{"compound": "Zr2CrNiIr2Al2", "space_group": "P-4m2", "method": "r²SCAN", "reflectance dip wavelength [nm]": 500, "dip reflectivity R_dip [%]": 45}